DFT-PBEsol predicts that cubic ZrN has a lattice parameter along the a axis of 4.555 Å, a calculated density of 7.397 g/cm3 and a mean nearest-neighbor separation of 2.277 Å. Measurements on ZrN (Fm-3m) find a = 4.577 Å (fcc) and a density of 7.34 g/cm³ (rock-salt (B1), theoretical density from lattice constant). WC predicts that PbSn (space group Pmma, no. 51) (remark: without LO-TO splitting) has an ω_max(Γ) of 167 cm⁻¹. DFT-PBEsol predicts that AgAuIn₂O₄ (space group P6̄m2, no. 187) has a lattice parameter along the a axis of 3.296 Å, a unit-cell parameter c of 12.45 Å, a calculated density of 8.486 g/cm3 and a mean nearest-neighbor separation of 2.081 Å. DFT-r2SCAN predicts that a nanosheet of TiSnS₄ has a calculated minimum vertical band gap of 0.952 eV.